Calculated properties

ordered In0.5AlGa0.5O3 (space group R3) | SevenNet-l3i5 (machine-learned potential) | shear modulus (Hill average) 98.52 GPa | Young's modulus (Hill average) 252.6 GPa | elastic constant C11 367.4 GPa | elastic constant C12 155.3 GPa | elastic constant C13 100.7 GPa | elastic constant C33 306.4 GPa
CaMgGe (space group F-43m) | PET-OMat-S (machine-learned potential) | shear modulus (Hill average) 24.68 GPa | Young's modulus (Hill average) 60.17 GPa | elastic constant C11 82.72 GPa | elastic constant C12 12.13 GPa | elastic constant C44 19.37 GPa | Poisson's ratio (Hill average) 0.219
Sc5Ta5Ge6 (space group Pm) | MACE-MPA-0 (machine-learned potential) | shear modulus (Hill average) 42.33 GPa | Young's modulus (Hill average) 114.5 GPa | Poisson's ratio (Hill average) 0.353
Pb3S2Se (space group P-3m1) | PET-MAD-S 1.6 (machine-learned potential) | shear modulus (Hill average) 25.57 GPa | Young's modulus (Hill average) 66.13 GPa | elastic constant C11 86.37 GPa | elastic constant C12 30.92 GPa | elastic constant C13 43.10 GPa | elastic constant C33 72.70 GPa
Ni2GeSi (space group Pmc21) | PET-OMat-S (machine-learned potential) | shear modulus (Hill average) 55.98 GPa | Young's modulus (Hill average) 149.1 GPa
FeCoPtNi (space group Pmmm) | EAM (force field) | shear modulus (Hill average) 51.75 GPa | Young's modulus (Hill average) 142.1 GPa | Poisson's ratio (Hill average) 0.372
HfZr2N3 (space group P-3m1) | PET-MAD-S 1.6 (machine-learned potential) | shear modulus (Hill average) 131.3 GPa | Young's modulus (Hill average) 326.6 GPa | elastic constant C11 377.0 GPa | elastic constant C12 111.3 GPa | elastic constant C13 148.0 GPa | elastic constant C33 338.7 GPa
GeSnSiN4 (space group I2_12_12_1) | SevenNet-l3i5 (machine-learned potential) | shear modulus (Hill average) 77.53 GPa | Young's modulus (Hill average) 202.9 GPa | highest zone-centre vibration of the computed cell 840.4 cm⁻¹ | Poisson's ratio (Hill average) 0.308 | Vickers hardness (empirical estimate) 11.71 GPa | longitudinal speed of sound in a polycrystal 7.226 km/s